MnZnO2 (P3m1) (+3% biaxial strain in the (0001) plane, other dimensions held) was studied in DFT-PBEsol, where its N(E) within ~0.2 eV of EF equals 0.116 states/eV per atom, its spin polarisation near the Fermi level equals 78.57 %, its largest local magnetic moment (spin contribution) equals 4.365 μ_B, its elastic strain energy equals 18.28 meV atom⁻¹ and its average of the two in-plane principal stresses (tension taken as positive) equals 7.651 GPa. Within DFT (LDA), KBaInP2 (P-4m2) (remark: doubtful) is found to have a N(E) within ~0.2 eV of EF of 0.168 states/eV per atom. Within DFT-r2SCAN, rhombohedral Ti2CN (R-3m) (under +6.75% shear between [0001] and [11-20]) is found to have a N(E) within ~0.2 eV of EF of 0.315 states/eV per atom, a mean magnitude of the group velocity on the Fermi surface of 6.167 10⁵ m/s, an elastic strain energy of 29.66 meV atom⁻¹ and a shear stress τ of 14.26 GPa. B2 LiAu was studied in DFT-PBE, where its N(E) within ~0.2 eV of EF equals 0.244 states/eV per atom and its mean magnitude of the group velocity on the Fermi surface equals 10.93 10⁵ m/s. Within DFT-PBE, tetragonal Li3Ti2Zn3 (P4mm) (in the Li3Mn2Zn3 lattice) is found to have a N(E) within ~0.2 eV of EF of 0.960 states/eV per atom, a spin polarisation near the Fermi level of -16.82 % and a largest local magnetic moment (spin contribution) of 0.468 μ_B. PbRuO3S (Amm2) was studied in DFT-PBE, where its N(E) within ~0.2 eV of EF equals 0.587 states/eV per atom, its spin polarisation near the Fermi level equals -11.32 % and its largest local magnetic moment (spin contribution) equals 0.951 μ_B. Within DFT (LDA), tetragonal Pt2CuAl (P4/mmm) (uniaxially strained by +1.5% along [110]) is found to have a N(E) within ~0.2 eV of EF of 0.175 states/eV per atom, a mean magnitude of the group velocity on the Fermi surface of 6.230 10⁵ m/s and an elastic strain energy of 1.860 meV atom⁻¹. Within DFT (LDA), orthorhombic ZrWSi2 (Pmmm) (remark: doubtful: the k-mesh, or the interpolation on it, may be too coarse) is found to have a N(E) within ~0.2 eV of EF of 0.558 states/eV per atom. orthorhombic HfZr2TiN4 (Pmm2) (-1% equibiaxial strain in (001)) was studied in DFT-PBE, where its N(E) within ~0.2 eV of EF equals 0.271 states/eV per atom. Within DFT-r2SCAN, cubic CoNiCuIn (F-43m) is found to have a N(E) within ~0.2 eV of EF of 0.630 states/eV per atom, a mean magnitude of the group velocity on the Fermi surface of 5.537 10⁵ m/s, a spin polarisation near the Fermi level of -44.37 % and a largest local magnetic moment (spin contribution) of 1.767 μ_B. Within DFT-PBEsol, monoclinic Ta2MoGeSi5 (Cm) is found to have a N(E) within ~0.2 eV of EF of 0.237 states/eV per atom. Within MS2, cubic TaPtSi (F-43m) is found to have a N(E) within ~0.2 eV of EF of 1.124 states/eV per atom and a mean magnitude of the group velocity on the Fermi surface of 2.805 10⁵ m/s. Within DFT-r2SCAN, rhombohedral FePdSi4 (R-3m) (-0.75% equibiaxial strain in (0001)) is found to have a N(E) within ~0.2 eV of EF of 0.287 states/eV per atom, an elastic strain energy of 1.596 meV atom⁻¹ and an average of the two in-plane principal stresses (tension taken as positive) of -2.439 GPa. orthorhombic K2BiNbO6 (Pmm2) was studied in LAK, where its N(E) within ~0.2 eV of EF equals 0.195 states/eV per atom. rhombohedral Co2NiCu (R3m) (+2.4% equibiaxial strain in (10-10)) was studied in DFT-PBEsol, where its N(E) within ~0.2 eV of EF equals 0.915 states/eV per atom, its mean magnitude of the group velocity on the Fermi surface equals 3.172 10⁵ m/s, its spin polarisation near the Fermi level equals -61.51 %, its largest local magnetic moment (spin contribution) equals 1.629 μ_B, its elastic strain energy equals 13.64 meV atom⁻¹ and its average of the two in-plane principal stresses (tension taken as positive) equals 8.249 GPa. Within DFT-PBE, rhombohedral HfW4C5 (R-3m) (remark: doubtful) is found to have a N(E) within ~0.2 eV of EF of 0.420 states/eV per atom. Within DFT (LDA), trigonal NbMoSe2S2 (P3m1) (uniaxially strained by -1.5% along [1-100]) is found to have a N(E) within ~0.2 eV of EF of 0.471 states/eV per atom. Within PW91, Hg2Ca2AsSb (P4mm) is found to have a N(E) within ~0.2 eV of EF of 0.135 states/eV per atom. Within DFT-r2SCAN, Pt3PdGeSi3 (Pm) (-1.5% biaxial strain in the (010) plane) is found to have a N(E) within ~0.2 eV of EF of 0.227 states/eV per atom. MoCo2Al (Fm-3m) (+3% uniaxial strain along [001]) was studied in DFT (LDA), where its N(E) within ~0.2 eV of EF equals 1.106 states/eV per atom, its mean magnitude of the group velocity on the Fermi surface equals 2.125 10⁵ m/s, its spin polarisation near the Fermi level equals -29.97 %, its largest local magnetic moment (spin contribution) equals 0.710 μ_B, its elastic strain energy equals -2.099 meV atom⁻¹ and its applied uniaxial stress (σ > 0 for tension) equals -1.725 GPa. Within PW91, an atomically thin sheet of TiSnSe4 (in-plane εxx = εyy = -0.75%) is found to have a N(E) within ~0.2 eV of EF of 0.215 states/eV per atom. Within optB88-vdW, cubic ScCd (Pm-3m) (in the ScAg lattice) is found to have a N(E) within ~0.2 eV of EF of 1.096 states/eV per atom, a mean magnitude of the group velocity on the Fermi surface of 3.108 10⁵ m/s, a polycrystalline shear modulus in the Voigt-Reuss-Hill approximation of 40.78 GPa, a modulus of elasticity (Hill average) of 108.4 GPa, a stiffness matrix element C11 of 127.5 GPa and a stiffness matrix element C12 of 95.04 GPa. NbMo (Cmmm) (+1.5% biaxial strain in the (100) plane) was studied in DFT-PBEsol, where its N(E) within ~0.2 eV of EF equals 0.650 states/eV per atom, its mean magnitude of the group velocity on the Fermi surface equals 7.427 10⁵ m/s, its elastic strain energy equals 9.074 meV atom⁻¹ and its average of the two in-plane principal stresses (tension taken as positive) equals 6.155 GPa. Within DFT-PBEsol, orthorhombic Fe2CoNi5 (Pmmm) (-2.4% biaxial strain parallel to (100), zero out-of-plane strain) is found to have a N(E) within ~0.2 eV of EF of 0.636 states/eV per atom, a spin polarisation near the Fermi level of -52.67 %, a largest local magnetic moment (spin contribution) of 2.700 μ_B, an elastic strain energy of 20.67 meV atom⁻¹ and an average of the two in-plane principal stresses (tension taken as positive) of -13.91 GPa. trigonal PbGe7 (P3m1) (uniaxially strained by +3.6% along [1-100]) was studied in DFT-PBEsol, where its N(E) within ~0.2 eV of EF equals 0.150 states/eV per atom. tetragonal CoAgZn2 (P4/mmm) was studied in DFT-r2SCAN (remark: doubtful), where its N(E) within ~0.2 eV of EF equals 0.463 states/eV per atom. Within DFT-PBEsol, orthorhombic GeSiCSn (Pmm2) (external pressure of 10 GPa) is found to have a N(E) within ~0.2 eV of EF of 0.240 states/eV per atom and a mean magnitude of the group velocity on the Fermi surface of 8.883 10⁵ m/s. D03 Cu3Al was studied in LAK, where its N(E) within ~0.2 eV of EF equals 0.262 states/eV per atom, its mean magnitude of the group velocity on the Fermi surface equals 12.11 10⁵ m/s and its total energy with respect to the Pmmm structure equals -28.03 meV atom⁻¹. Within AM05, orthorhombic AgInBi2 (Immm) is found to have a N(E) within ~0.2 eV of EF of 0.455 states/eV per atom and a mean magnitude of the group velocity on the Fermi surface of 8.701 10⁵ m/s. An atomically thin sheet of HfPbTe2Se2 (in the HfSnTe2Se2 lattice) was studied in DFT-PBEsol (remark: doubtful), where its N(E) within ~0.2 eV of EF equals 0.358 states/eV per atom. Within DFT-r2SCAN, L10 MnGa (external pressure of 3 GPa) is found to have a N(E) within ~0.2 eV of EF of 0.429 states/eV per atom, a mean magnitude of the group velocity on the Fermi surface of 5.921 10⁵ m/s, a spin polarisation near the Fermi level of -29.16 % and a largest local magnetic moment (spin contribution) of 2.953 μ_B. Within DFT-PBE, trigonal Ta2CN (P3m1) (-3% biaxial strain parallel to (0001), zero out-of-plane strain) is found to have a N(E) within ~0.2 eV of EF of 0.545 states/eV per atom, a mean magnitude of the group velocity on the Fermi surface of 3.757 10⁵ m/s, an elastic strain energy of 36.58 meV atom⁻¹ and an average of the two in-plane principal stresses (tension taken as positive) of -15.16 GPa.